Simulation summary

ferroelectric LiNbO3 in R3c by r2SCAN -> shear modulus (VRH average) 67.24 GPa, Young's modulus (Voigt–Reuss–Hill average) 169.2 GPa, c$_{11}$ 206.6 GPa, c$_{12}$ 61.66 GPa, c$_{13}$ 68.75 GPa, c$_{33}$ 240.8 GPa; vs experiment: shear modulus = 68 GPa, Young's modulus = 170 GPa, C11 = 203 GPa (single crystal), C12 = 53 GPa (single crystal), C13 = 75 GPa (trigonal, single crystal, 293 K, ultrasonic), C33 = 245 GPa (single crystal, constant field)
NaAgSc$_2$Te$_3$Se in P4/mmm by MS2 (remark: doubtful: it includes the strain energy of another functional's geometry) -> enthalpy of mixing ΔH$_{mix}$ from the P4/mmm end members NaAgSc$_2$Te$_4$ and NaAgSc$_2$Se$_4$ 8.198 meV per atom
PdAuSn8 in C222, (010) surface, 5.8 Å film by LDA -> calculated E$_g$ 0.00 eV
PbSnPCl in R3m, S substituting for P, 1 in 7 by PBEsol -> a-axis length 4.120 Å, unit-cell edge length c 21.45 Å, mean dopant-site bond length (CN = 6) 2.910 Å, per-atom volume change ΔV/V$_0$ 0.529 %
ordered In$_{0.4}$Ga$_{0.2}$Al$_{0.4}$As in R3m by PBE -> average volume per atom 25.9 A^3/atom
In$_5$NP$_2$As$_2$ in R3m by PET-OMat-S (machine-learned potential) -> formation enthalpy -0.06 eV/atom
BiSbSeTe2 in R3m, sheet, 1 layer by r²SCAN+D3(BJ) -> calculated E$_g$ 1.10 eV
La$_4$Sc$_3$InO$_{12}$ in P$\bar{1}$ by PBEsol -> formation enthalpy -3.39 eV/atom
ordered Mg$_{0.75}$Zn$_{0.25}$O in R$\bar{3}$m, F on the O site (F$_\text{O}$) (next to 3 Mg and 3 Zn), 1 in 16 by PBEsol -> a-axis length 3.009 Å, unit-cell edge length c 29.64 Å, mean dopant-site bond length (CN = 6) 2.239 Å, per-atom volume change ΔV/V$_0$ 2.561 %
pyrite-type OsS$_2$ in Pa$\bar{3}$ by PBE (remark: doubtful: the average over energy may be far from the value at the Fermi level itself, and can even change the other way) -> DOS near E$_F$ (about ±0.4 eV) 0.045 states/eV per atom
ZrSiTe(100) surface in P4/nmm, 14.9 Å film by PBEsol -> γ$_{surf}$ 1.55 J m⁻²
ordered SbSBr$_{0.25}$I$_{0.75}$ in Pm, neutral antisite I on the S sublattice (I$_\text{S}$) (site 3 of 4), 24-atom cell, from the pure elements by LDA (remark: doubtful: it includes the strain energy of another functional's geometry) -> formation energy E$_f$ 0.84 eV